Computed values

Within r²SCAN+rVV10, the (21$\bar{3}$0) face of Ba3 Ca1 S3 Te2 in P6$_3$/m, #176 is found to have a surface energy of 0.48 J/m². Within HSE, Be2 S16 Si7 in I$\bar{4}$2m, #121 (temperature: 300) is found to have a lattice thermal conductivity along c at 300 K by the Boltzmann equation in HSE06 of 7.26 W/(m K). C3 Sc1 W2 in Immm, #71 was studied in r²SCAN, where its volume equals 10.7 Å³ per atom. Within HSE, Mg2SnGeSb4 in I-4 is found to have a calculated band gap of 0.94 eV. The (103) face of Cu2 Ga8 Na1 in I4/mmm, #139 was studied in r²SCAN, where its surface energy equals 0.84 J/m². Ba2 Ge1 O12 Pb2 Ti3 in R3m, #160 was studied in r²SCANh, of the electrons alone, at long wavelengths, where its birefringence equals 0.054 and its refractive index equals 2.356. The (120) surface of SrLaRh2O6 in Pmn21 was studied in r²SCAN, where its surface energy equals 1.40 J/m². Within r²SCAN, the (0001) surface of AlB2-type MgB2 in P6/mmm is found to have a surface energy of 2.09 J/m². Dy3Er3Pb2B2 in Pmmm was studied in r²SCAN (remark: 4f moments left out), where its magnetic moment equals 0.00 μB per atom. B2 C2 Mg1 in Pnnm, #58 (temperature: 300) was studied in Boltzmann equation in r²SCAN, where its mean lattice thermal conductivity in r2SCAN at 300 K equals 48.9 W/(m K), its lattice thermal conductivity in its worst direction at 300 K by the Boltzmann equation in r2SCAN equals 12.31 W/(m K), its ratio of the best direction's lattice thermal conductivity to the worst's at 300 K by the Boltzmann equation in r2SCAN equals 6.64, its mean width of the phonons, as a share of their frequency, at 300 K by the Boltzmann equation in r2SCAN equals 0.85 % and its share of the lattice thermal conductivity that is tunnelling between modes at 300 K by the Boltzmann equation in r2SCAN equals 0.59 %. Mn2GeO6 in C2/m was studied in HSE, where its volume equals 10.5 Å³ per atom. Within r²SCAN, the (2$\bar{1}$$\bar{1}$9) face of Cl6 Ge1 Hf1 in R3, #146 is found to have a surface energy of 0.05 J/m². The (10-12) surface of CaAl3 in P63/mmc was studied in r²SCAN, where its work function equals 3.29 eV. The (20$\bar{2}$1) face of P1 Ta1 in P$\bar{6}$m2, #187 was studied in r²SCAN, where its surface energy equals 2.57 J/m². Within r²SCAN+U, Ba1 Fe1 La1 O4 in I4mm, #107 is found to have a bulk modulus of 115 GPa. BaAg2Te2 in Pnma was studied in r²SCAN+rVV10, where its volume equals 29.7 Å³ per atom.